Formula	Symmetry	System	Functional	Remark	Result
an isolated pair of neutral Ga and Ir atoms	-	lowest electronic state found	scalar-relativistic r²SCAN	-	HOMO energy at 0.35 Å -2.89 eV; HOMO energy at 0.4 Å -2.81 eV; HOMO energy at 0.45 Å -3.00 eV; HOMO energy at 0.5 Å -3.96 eV; HOMO energy at 0.6 Å -5.38 eV; HOMO energy at 0.7 Å -5.26 eV
gaseous CF3CHF	-	name: 1,2,2,2-tetrafluoroethyl radical	binary-encounter-Bethe (BEB) theory on Hartree-Fock orbitals with an ωB97M-V threshold	not checked against measurements	total ionization cross section at an incident electron energy of 100 eV 6.84 Å²; total ionization cross section at an incident electron energy of 200 eV 6.42 Å²; total ionization cross section at an incident electron energy of 500 eV 4.31 Å²; total ionization cross section at an incident electron energy of 1000 eV 2.76 Å²
IGZO (InGaZnO4)	P2/m	W–vacancy defect pair (W_In–V_In), Ga and Zn ordered in rows, charge +1, spin 1/2, on the In site with 6 O at a mean 2.19 Å and the In site with 6 O at a mean 2.19 Å, about C1 symmetry, nucleus: In with 6 O at 2.12 to 2.25 Å, 2.22 Å from the atom with the most spin	DD-PBE0 on HSE06 geometries	the isotropic part lacks core polarization	isotropic part of the ¹¹⁵In hyperfine interaction -82.9 MHz; anisotropic ¹¹⁵In hyperfine interaction constant b (A∥ = a + 2b) -2.19 MHz
HO2⁻-induced Ge–Si scission in GeH2(SiH3)-SiH3 (a cluster mimicking SiGe) in aqueous medium via a pathway that preserves the reagent's O–O bond	-	3 more waters included explicitly, 1 mol dm⁻³ etchant, proceeds directly with no adduct	ωB97M-V/SMD//B3LYP-D4	this method missed its lab check; the change with temperature is unreliable; rough, as its top isn't a saddle; ωB97M-V's barriers for Ge and SiGe are far above those from measured etch rates	Gibbs free energy barrier at 80 °C (largest rise from the reactants or any preceding minimum) 127.6 kJ mol⁻¹; per-bond log10 TST rate (rate in s⁻¹) for 1 M etchant at T = 80 °C -6.0
the aqueous cleavage of the Ge-Si bond of GeH(SiH3)(OH)-SiH3 (a cluster model of SiGe) by HF2⁻	-	3 further explicit waters, etchant at 1 mol/L, direct path with no adduct	ωB97M-V/SMD//B3LYP-D4	this method missed its lab check; the change with temperature is unreliable; ωB97M-V's barriers for Ge and SiGe are far above those from measured etch rates	Gibbs free energy barrier at 80 °C (largest rise from the reactants or any preceding minimum) 148.2 kJ mol⁻¹; per-bond log10 TST rate (rate in s⁻¹) for 1 M etchant at T = 80 °C -9.1
α-quartz silica	-	Os at the Si position, net spin moment: 2 μB for charge +2, 1 μB for charge +1	HSE06	the spin is unsure; such values missed their lab check	Franck–Condon shift d_FC in charge state +2, from the geometry of charge state +1 1.24 eV; mean number of phonons emitted (Huang–Rhys factor) on relaxing in charge state +2 from the charge +1 geometry 39; ħω_eff, charge state q = +2, along the +2/+1 configuration coordinate 25 meV; Franck–Condon shift d_FC in charge state +1, from the geometry of charge state +2 1.37 eV; mean number of phonons emitted (Huang–Rhys factor) on relaxing in charge state +1 from the charge +2 geometry 36; ħω_eff, charge state q = +1, along the +2/+1 configuration coordinate 31 meV
gaseous Mn(OH)⁻	-	sextet, anion of: hydroxomanganese	ωB97X-D3(BJ)	-	Hirshfeld charge of the manganese atom -0.56 e; hydroxo ligand Hirshfeld charge q(OH) -0.44 e; Hirshfeld atomic spin population of manganese 4.90; sum of Hirshfeld spin populations on O and H of the hydroxo ligand 0.10
silicon (100) surface, 2×1 dimer reconstruction, with one hydrogen atom on each dimer atom	-	reaction Si-H* + Ru(tmm)(CO)3 → Si-Ru(CO)3(tmm·H)* (Ru(tmm)(CO)3 = tricarbonyl(trimethylenemethane)ruthenium), supercell area 1.18 nm², p_gas = 10 Pa	transition-state theory on ωB97M-V//r²SCAN+rVV10	r2SCAN+rVV10 missed its lab check on sticking probabilities; from a constrained structure, not a true saddle; with estimated vibrations	Arrhenius activation energy at 250 °C, relative to the adsorbed state 1.83 eV; lg(k/s⁻¹) for the reaction starting from the adsorbed state, 250 °C -3.8; lg(k_rev/s⁻¹), T = 250 °C -6.5; log₁₀ of the forward reaction rate per surface site (s⁻¹) at 250 °C, back reaction ignored -13.0
pristine Cu(111)	-	reaction Ru(EtCp)2 → C14H17Ru* + H* (by C-H scission; Ru(EtCp)2 = bis(ethylcyclopentadienyl)ruthenium) at a full inhibitor layer of acetic acid (bound by AcOH → C2H3O2* + ½ H2; 6.7 per nm²), less one molecule per cell,, 1.48 nm² supercell	r²SCAN+rVV10	not checked against measurements; the inhibitors move aside, over an unknown barrier	reaction energy from the separated reactants to the adsorbed products 0.49 eV
H interstitial near the interfaces of a HfO2/SiO2/Si(110) gate stack	-	2.7 Å into the amorphous SiO2 from interface 3, the second interface of SiO2 with HfO2, bonded to 1 O at charge +1, bonded to 1 Hf at charge -1	TASK	one site in one model; one charge is only metastable; its depth differs with its charge; the same calculation in HSE06 missed its lab check	energy of the +1/0 charge transition level above the valence-band maximum of silicon 1.71 eV; energy of the 0/-1 charge transition level above the valence-band maximum of silicon -0.33 eV
amorphous mixed oxide of indium, gallium and zinc in the atomic proportions 2:2:1	-	O atom (bonded to 3 In and 1 Ga; 2.49 Å from the defect) at interstitial H (charge -1; as a hydroxyl; nearest metals Ga at 2.4 Å, In at 2.6 Å, In at 2.7 Å, In at 3.2 Å and In at 3.2 Å)	LAK on r²SCAN geometries	such values missed their lab check; a learned potential made the glass; metals trap two of the electrons, and in HSE06 such forms are almost never as stable as charge +1; includes a lasting rearrangement of the glass	¹⁷O quadrupole coupling C_Q (eQV_zz/h) 1.51 MHz
second reaction intermediate (IM2) in the aqueous-phase Si–O scission of the SiO2 model cluster Si(OSiH3)F2-OSiH3 by HF	-	2 further explicit waters, etchant at 1 mol/L, associative path; at this point: adduct	B3LYP-D4/C-PCM	-	Si-O bond distance (bond to the leaving group) 1.853 angstrom
ZnO	P63mc	slip by 1/3[-12-10] on (10-10), between atomic planes 1.89 Å apart, under 3% tensile strain along the plane's normal, counting the work against that constant stress	r2SCAN	-	magnitude of the slip displacement vector 3.236 angstrom
rhodium thermal ALD on a Rh(111) substrate with [Rh(hfac)(CO)2] as precursor and O2 and H2 as first and second co-reactants	-	doses: 10 Pa for 2 s then 100 Pa for 10 s then 100 Pa for 10 s, with 5 s purges, hfac: hexafluoroacetylacetonate	a mean-field microkinetic model on rev-vdW-DF2 (worse than guessing on published processes)	this model missed its lab check; depends on steps whose barriers are unknown; the model has no sink for the precursor's carbon, so any that stays limits growth; no sign that the precursor is stable; the precursor may go on decomposing, so the real window may end far lower; the film may be impure	top of the ALD temperature window over a 50 to 400 °C sweep 400 °C
H_i in W(001)/o-Hf0.5Zr0.5O2/W(001)	-	8.1 Å from the electrode's outer plane at interface 1, in the orthorhombic Hf0.5Zr0.5O2, 7.5×10¹³ per cm²	LAK	one site in one model	q at E_F of the electrode -1 e; number of electrons transferred from the defect to the electrode (Bader) -0.23; Bader charge of the H atom -0.57 e
bare monoclinic ZrO2(-111)	-	F atom (in F5W; bonded to W; 1.3 Å above the adsorbate-free surface's top heavy atom) of reacted WF6 (split into F5W (on O and Zr) and F (on Zr)), coverage 0.75 per nm²	HSE06 ΔSCF on r²SCAN+rVV10 geometries	not checked against measurements; other products may be lower	F 1s core-electron binding energy shift (ΔCEBE) relative to F bound to W in an isolated WF6 molecule -2.89 eV
gas-phase dissociative electron attachment e⁻ + NiCl2(cod) → NiCl2⁻ + cod	-	cod: 1,5-cyclooctadiene	r²SCAN-D4//ωB97X-D3(BJ)	not checked against measurements	thermochemical threshold at 0 K -1.30 eV
amorphous In-Ga-Zn oxide (In:Ga:Zn = 4:2:3)	-	H that isn't a hydroxyl's at interstitial H (charge 0; with a neutral H atom or a hole on O)	HSE06 on r²SCAN geometries	a learned potential made the glass; such forms are almost never the stable ones; most sites ionize in HSE06	mean ¹H A_iso over 4 sites 905 MHz; minimum isotropic ¹H HFCC across 4 sites 691 MHz; ¹H isotropic hyperfine parameter (upper end of the range over 4 sites) 1035 MHz; ¹H isotropic hyperfine coupling (A_iso) scatter (1σ, N = 4 sites) 149 MHz
monoclinic HfO2	P21/c	Cu on Hf's site, charge -1, spin 1, about C1 symmetry, nucleus: Cu with 6 O at 1.92 to 2.31 Å, part of the defect and with the most spin	r²SCAN on HSE06 geometries	the ground state is unsure	spin density integrated over the atom's Voronoi cell 0.976 electrons
antipolar orthorhombic Hf0.5Zr0.5O2 (Pbca) with 6.25 cat.% Al, 3.12 cat.% Ce and charge-compensating oxygen vacancies (1.56% of O sites)	-	fully relaxed, single Zr15Hf14Al2CeO63 SQS	r²SCAN+rVV10	-	mean Al charge state from Bader partitioning, positive for electron loss 2.60 e; mean Hf charge state from Bader partitioning, positive for electron loss 2.72 e; mean Zr charge state from Bader partitioning, positive for electron loss 2.69 e; mean Ce charge state from Bader partitioning, positive for electron loss 2.37 e; mean O charge state from Bader partitioning, positive for electron loss -1.36 e
O vacancy near the interface of ZrO2/SiO2 on Si(001)	-	0.1 Å into the amorphous SiO2 from interface 1, the upper (001) face of Si against SiO2, at a site bonded to 2 Si, Fermi level at the VBM of Si, against O2 molecules	HISS	one site in one model; not checked against measurements	ΔE_f, charge state 0 4.82 eV
gaseous MgCl(SH)	-	name: chloro(sulfanyl)magnesium	ωB97M-V without VV10//ωB97X-D3(BJ)	-	net dipole moment 0.84 D
bare GaN(10-10)	-	ordered monolayer of the thiol C8H18S (R-SH → RS* + H*, R = octyl, H* on a surface anion), 4.06 molecules per nm², 2 per cell	r²SCAN+rVV10 on rev-vdW-DF2 geometries	not checked against measurements	grafting energy per molecule from the vapour onto the ungrafted surface (favourable when negative) -3.51 eV
pristine (001) facet of C54-type TiSi2	-	C atom (bonded to 3 F and C; C-F 1.32 to 1.41 Å, C-C 1.52 Å) of intact adsorbed hexafluoroacetylacetone (enol), coverage = 0.64/nm2	RPBE ΔSCF on r²SCAN+rVV10 geometries	not checked against measurements; the thin slab distorts; the surface is metastable, as it has a lower form	core-level C 1s binding-energy shift (relative to C bonded to 3 F and C in gaseous Hhfac, 1.34, 1.34, 1.34 and 1.52 Å from its heavy neighbours, after adding the adsorbate-free surface's work function) -3.10 eV
gas-phase dissociative attachment (e + GaH(NH3) → NH3 + GaH⁻)	-	-	PBE0-D3(BJ)//ωB97X-D3(BJ)	not checked against measurements	thermochemical threshold at 0 K 0.23 eV
Y(OH)(H2O)7²⁺ (aq)	-	trigonal dodecahedral, S = 0	B3LYP-D4/C-PCM with no outer waters	-	O–H distance for the bond involving the most positive hydrogen atom 0.971 angstrom; ZPE 473.3 kJ mol⁻¹; co-ordination number of the yttrium centre 8
the reactant complex of the gas-phase abstraction ZnCl2 + SiCl3 → ZnCl + SiCl4	-	doublet	ωB97X-D3(BJ)	-	net spin population on the first reactant fragment 0.06
SiGe (F-43m) with P on 6.25% of the Si sites (1.5×10²¹ cm⁻³)	-	ordered alloy, periodic array of neutral dopants, at the undoped r2SCAN lattice, no spin-orbit coupling	r2SCAN	the same calculation in HSE06 missed its lab check; the sampled k-points may miss some valleys	optical effective mass of the undoped host with the same number of electrons added in a jellium background 0.392 m0; bare free-carrier plasmon energy of the impurity-free host with the same number of added electrons in jellium 2.27 eV
gas-phase reaction SiH3I → SiHI + H2	-	-	rev-vdW-DF2//PBE0-D3(BJ)	not checked against measurements	enthalpy of reaction at 298 K 167.6 kJ mol⁻¹
amorphous In-Ga-Zn oxide (In:Ga:Zn = 1:2:1)	-	In atom (with a share of the trapped electrons; neighbours O at 2.06, 2.07, 2.26 and 2.32 Å; nearest metal In at 2.92 Å; 5.35 Å from the defect) at interstitial H (charge -1; as a hydroxyl; nearest metals In at 2.5 Å, In at 2.6 Å, In at 2.6 Å, Ga at 2.9 Å and In at 3.0 Å)	LAK on r²SCAN geometries	such values missed their lab check, which had only other elements; a learned potential made the glass; it may ionize in a larger cell; metals trap two of the electrons, and in HSE06 such forms are almost never as stable as charge +1; includes a lasting rearrangement of the glass	¹¹⁵In NQCC (C_Q) -282 MHz; asymmetry η_Q of the quadrupole coupling tensor 0.88
single Ir atom on Se-deficient freestanding monolayer InSe, one Se atom removed from the top surface	-	at its most stable site	r²SCAN+rVV10	-	net magnetic moment (spin) 1 μ_B
clean (110)-oriented NiAl surface	-	O atom (bonded to 2 Al and Ni of the surface) of reacted CO2 (split into O (on Al and Ni) and CO (on Ni)), coverage = 1.08/nm2	PBEsol ΔSCF on r²SCAN+rVV10 geometries	not checked against measurements; other products may be lower	O 1s binding energy shift relative to O bonded to C in gas-phase CO2 (work function of the adsorbate-free surface added) -6.65 eV